DFT results

harmonic transition-state theory on r²SCAN+rVV10//rev-vdW-DF2 gives the elementary step CH3NHCHCH* → CH3NCHCH* + H* at the Co/Si-terminated (100) surface of CoSi (remark: the same calculation in rev-vdW-DF2 missed its lab check on barriers; the slab's lower magnetic state isn't used) a log10 of the forward rate constant in s⁻¹ (200 °C) of 6.2, a log10 of the forward rate constant in s⁻¹ (300 °C) of 7.3, a log10 of the forward rate constant in s⁻¹ (400 °C) of 8.1 and a log10 of the backward rate constant in s⁻¹ (300 °C, per site at unit coverages) of 6.7. r²SCAN+rVV10 gives lone ruthenium atom on a free-standing one-layer 1T-PtS2 membrane with one missing S atom in the top face (relaxed adsorption geometry, approach from above, periodic sheet of 47 atoms) a highest filled level relative to the vacuum (on the atom's side) of -5.75 eV and a lowest empty level relative to the vacuum (on the atom's side) of -4.66 eV.